With DFT (r2SCAN), we obtain for Sc2BiO2(101) surface (I4/mmm, tetragonal) (10.5 Å slab) (remark: doubtful) a near-Fermi-level density of states (DOS, window half-width ≈ 0.2 eV) of 0.098 states/eV per atom.
With DFT (r2SCAN), we obtain for a (001) film of Mg4In5Ga (about 14 Å thick (on the ordered crystal's own axes), with Hg for the outermost In) a WF of 3.92 eV.
Calculations on Sc6In2O(111) surface (Fm-3m, cubic) (10.3 Å slab) with DFT (r2SCAN) yield a mean nearest-neighbour (NN) spacing of 2.431 Å, a film thickness t from the outermost nuclear positions of 7.851 Å and a shortest nearest-neighbor distance of 2.205 Å.
Calculations on TiPt2(010) surface (Immm, orthorhombic) (9.4 Å slab) with DFT-LDA yield a near-Fermi-level density of states (DOS, window half-width ≈ 0.2 eV) of 0.988 states/eV per atom.
With B1WC, we obtain for chalcopyrite zinc tin nitride a theoretical largest spacing between adjacent energy levels near the Fermi level of 1.082 eV and a theoretical HOMO-LUMO gap of 1.082 eV.
Calculations on IrGe(110) surface (Pnma, orthorhombic) (4.5 Å slab) with DFT (PBEsol) yield a WF of 4.82 eV.
With hybrid DFT (HSE06), we obtain for a neutral Co-on-Y antisite in Y2Co3Ge (R-3m) (24-atom cell) (remark: doubtful: the cells may be in different spin or electronic states, so their differences needn't come from the stated change) a near-Fermi-level density of states (DOS, window half-width ≈ 0.4 eV) of 0.347 states/eV per atom.
With DFT (r2SCAN), we obtain for Ti2NbCo3(001) surface (Imma, orthorhombic) (17.6 Å slab) an E_surf of 2.49 J/m^2.
With DFT (r2SCAN), we obtain for a neutral Mg-on-Cd antisite defect in ordered Mg0.5Cd0.5Te (C2/m, monoclinic) (48 atoms per supercell, pure elements as reference) a defect formation energy of -1.20 eV.
With DFT (r2SCAN), we obtain for a neutral Ge-on-Si antisite defect (next to 1 Ge and 3 Sn) in ordered Sn0.5Ge0.25Si0.25 (Pm, monoclinic) (24 atoms per supercell) an average displacement of first-nearest-neighbor atoms away from the defect site of 0.032 Å and a maximum displacement of a host atom from its unrelaxed position of 0.034 Å.
With hybrid DFT (HSE06), we obtain for ordered Cs0.5Rb0.5ZnP(11-20) surface (P-3m1, trigonal) (6.1 Å slab) a theoretical min. direct gap of 1.693 eV.
Calculations on Ba2SrMnS6 (Fm-3m, cubic) with vdW-DF yield a net magnetization of 0.33 Bohr magnetons per atom.